Computed values

- TiSTe (space group R3̄m), 2D sheet, 3-layer-thick film: HSE06+D3(BJ) density of states N(E) averaged over approximately E_F ± 0.2 eV 0.248 states/eV per atom
- Nb-Mo-Ru compound Nb₃MoRu (space group Cmcm), (001) surface, 9.0 Å thick film: optPBE-vdW density of states N(E) averaged over approximately E_F ± 0.2 eV 0.828 states/eV per atom
- Ag-Cu-Al compound AgCu₃Al₃ (space group R3m), (112̄0) surface, 4.1 Å thick film: DFT-PBEsol (remark: doubtful: the cells may differ in a second way, such as a distortion that only some of them made, so their differences needn't come from the stated change) density of states N(E) averaged over approximately E_F ± 0.2 eV 0.329 states/eV per atom
- Sc-Ru-Sn compound ScRu₄Sn₆ (space group I4̄2m), (001) surface, 9.8 Å thick film: DFT (LDA) density of states N(E) averaged over approximately E_F ± 0.2 eV 0.711 states/eV per atom
- Sr-Ni-Sn compound SrNi₄Sn₂, slab cut parallel to the (101) plane, ~8 Å thick, outermost Ni replaced by Cu: DFT (r2SCAN) density of states N(E) averaged over approximately E_F ± 0.2 eV 0.601 states/eV per atom
- Hf-Nb-Ga compound Hf₂NbGa, slab cut parallel to the (110) plane, ~7 Å thick, outermost Ga replaced by Zn: DFT (LDA) (remark: doubtful) density of states N(E) averaged over approximately E_F ± 0.2 eV 0.938 states/eV per atom
- Ir2Pt (space group I4/mmm), (100) surface, 5.5 Å film: DFT-PBEsol density of states N(E) averaged over approximately E_F ± 0.2 eV 1.712 states/eV per atom
- hafnium titanium telluride Hf₂TiTe₆ (space group R3̄), 2D sheet, 1-layer slab: HSE06+D3(BJ) (remark: doubtful: the k-mesh, or the interpolation on it, may be too coarse) density of states N(E) averaged over approximately E_F ± 0.2 eV 0.222 states/eV per atom
- Mg-Sc-Cu compound Mg₃Sc₄Cu (space group P4/mmm), (110) surface, 9.2 Å thick film: hybrid DFT (HSE06) (remark: doubtful) density of states N(E) averaged over approximately E_F ± 0.2 eV 0.851 states/eV per atom
- Au-Ag-In compound Au₄Ag₅In (space group C2/m), (100) surface, 21.7 Å thick film: WC (remark: doubtful) density of states N(E) averaged over approximately E_F ± 0.2 eV 0.251 states/eV per atom
- Nb-Mn-Ir-Al compound NbMnIrAl (space group F4̄3m): DFT-PBEsol density of states N(E) averaged over approximately E_F ± 0.2 eV 0.122 states/eV per atom, isotropic shear modulus μ (Hill approximation) 116.2 GPa, isotropic Young's modulus in the Voigt–Reuss–Hill (VRH) scheme 301.0 GPa, C11 399.6 GPa, C12 167.6 GPa, C44 116.3 GPa
- Ta2TiPt2Se10 (space group Cm), sheet, 1 layer: rVV10 density of states N(E) averaged over approximately E_F ± 0.2 eV 0.368 states/eV per atom